Simulation summary

| Formula | System | Method | Remark | Result |
|---|---|---|---|---|
| interstitial oxygen near the interface between amorphous Al2O3 and the underlying amorphous In3GaZn2O8 | 3.6 Å into the amorphous Al2O3 from interface 1, bonded to 1 Al + 1 In + 1 O at charge +1, bonded to 3 Al at charge -2 | HISS | one site in one model; its depth differs with its charge; the same calculation in HSE06 missed its lab check | E_t − E_v (+1/0), a-In3GaZn2O8 1.33 eV |
| In on Hf's site near the interface of amorphous HfO2 on amorphous In3GaZn2O8 | 1.2 Å into the amorphous HfO2 from interface 2, at a site bonded to 6 O | TASK | one site in one model; involves a charge at which the stack's own anions bond to each other; the same calculation in HSE06 missed its lab check | E_t − E_v (+1/-1), a-In3GaZn2O8 0.24 eV |